HSE06 hybrid DFT run on cubic Y₂O₃ (space group Ia3̄, No. 206), (F_O–Hᵢ) defect complex, charge -1, spin 1/2, about C1 symmetry, nucleus: Y with 5 O at 2.20 to 2.34 Å and 1 F at 2.35 Å, with the most spin (remark: hardly checked against measurements for such a metal; the orbital term is left out, and may be large; the isotropic part lacks core polarization) finished: ⁸⁹Y isotropic hyperfine coupling constant = -53.8 MHz, ⁸⁹Y dipolar hyperfine coupling constant T (A∥ = A_iso + 2T) = -2.63 MHz